Calculated properties

We ran r²SCAN on monoclinic CuCrHfS4 in P2/m, No. 10 and found that its energy of formation is -1.17 eV/atom.

When cubic NbMoFe4 in F-43m, No. 216 is calculated with r²SCAN, the energy of formation is 0.04 eV/atom.

When tetragonal Zr2TiAgC in P4/mmm, No. 123 is calculated with r²SCAN, the energy of formation is -0.41 eV/atom.

We ran r²SCAN on SrAu6Al3 in P1 and found that its energy of formation is -0.46 eV/atom.

We ran r²SCAN on orthorhombic Sc6Co2Te in Immm, No. 71 and found that its energy of formation is -0.36 eV/atom.

We ran r²SCAN on orthorhombic Ti2Pt3Al in Cmmm, No. 65 and found that its energy of formation is -1.00 eV/atom.

We ran r2SCAN+rVV10 on orthorhombic LiCeBiS4 in Imma, No. 74 and found that its energy of formation is -1.32 eV/atom.

We ran r2SCAN+rVV10 on C19H17Cl2PPd in P-1 and found that its energy of formation is -0.08 eV/atom.

We ran r2SCAN+rVV10 on orthorhombic Sr2As in Pnnm, No. 58 and found that its energy of formation is -1.05 eV/atom.

When orthorhombic BaMgPd in Cmcm, No. 63 is calculated with r2SCAN+rVV10, the energy of formation is -0.43 eV/atom.

When CaMnSiO4(OH) in P212121 is calculated with r2SCAN+U, the energy of formation is -2.63 eV/atom.

We ran r²SCAN on tetragonal HfRh4Ga3 in P4/mmm, No. 123 and found that its energy of formation is -0.85 eV/atom.